formula	system	method	remark	log10 of the net turnover frequency in s⁻¹ at 250 °C, neglecting competing reactions	log10 of the net turnover frequency in s⁻¹ at 400 °C, neglecting competing reactions	log10 of the net turnover frequency in s⁻¹ at 550 °C, neglecting competing reactions
a-SiO2 with a surface OH coverage of 4.1 per nm²	reaction [C7H17NO2Si]H* + MoCl5 → [C7H17NO2Si]MoCl4* + HCl at a full inhibitor layer of (3-aminopropyl)triethoxysilane (bound by APTES + H* → SiC7H18NO2* + C2H6O; 1.4 per nm²), 1.45 nm² slab cell, gas phase at 10 Pa	transition-state theory on optB88-vdW//r²SCAN+rVV10	not checked against measurements; an unconfirmed saddle; one patch of a glass that a learned potential made; the separated products may be too high; the slab has a lower form; with estimated vibrations	3.3	2.6	2.1